- Heusler LuPd2Sn, structure optimized with r2SCAN: PBEsol + Boltzmann transport with a constant mean free path (remark: not checked against measurements) transverse orbital magnetoresistance ratio averaged over three axes for field times mean free path of 100 T nm 1.3 %, transverse orbital magnetoresistance ratio averaged over three axes for field times mean free path of 1000 T nm 37 %, longitudinal orbital MR (three-axis average, field × mean free path = 100 T nm) 0.98 %, longitudinal orbital MR (three-axis average, field × mean free path = 1000 T nm) 24 %
- Ca2Li2O10Ta3 (No. 139), structure optimized with r2SCAN: r²SCAN + SOC + Boltzmann transport with a constant mean free path (remark: not checked against measurements) transverse orbital magnetoresistance ratio averaged over three axes for field times mean free path of 100 T nm 0.59 %, transverse orbital magnetoresistance ratio averaged over three axes for field times mean free path of 1000 T nm 40 %, longitudinal orbital MR (three-axis average, field × mean free path = 100 T nm) 0.004 %, longitudinal orbital MR (three-axis average, field × mean free path = 1000 T nm) 0.063 %